We ran r2SCAN+rVV10//rev-vdW-DF2 on an adlayer of NH3 on Ir(100) (1.19 nm² cell) (remark: at best metastable in rev-vdW-DF2; a forced packing, past saturation) and found that its average binding energy per adsorbate at 8.4 per nm², with negative meaning bound is -0.64 eV.